DFT results

Within PBEsol, with HSE06's band energies, chalcopyrite MgSnP₂ (carriers: holes) is found to have a full-matrix-element hole mobility along the axis where it is largest of 170 cm²/Vs, a hole mobility perpendicular to the c axis in a tetragonal, trigonal or hexagonal crystal of 130 cm²/Vs, a μp ∥ c (uniaxial crystal) of 170 cm²/Vs, a weighted hole mobility μ(m*_DOS/me)^(3/2) of 75 cm²/Vs, a momentum scattering time of holes of 52 fs and a magnitude of the Seebeck coefficient at a hole concentration of 10¹⁸ cm⁻³ in that model of 420 μV K⁻¹.
ReAlGe (No. 129) (carriers: holes) was studied in PBEsol, with HSE06's band energies, where its full-matrix-element hole mobility along the axis where it is largest equals 440 cm²/Vs, its hole mobility perpendicular to the c axis in a tetragonal, trigonal or hexagonal crystal equals 440 cm²/Vs, its μp ∥ c (uniaxial crystal) equals 27 cm²/Vs, its weighted hole mobility μ(m*_DOS/me)^(3/2) equals 130 cm²/Vs, its momentum scattering time of holes equals 61 fs and its magnitude of the Seebeck coefficient at a hole concentration of 10¹⁸ cm⁻³ in that model equals 380 μV K⁻¹.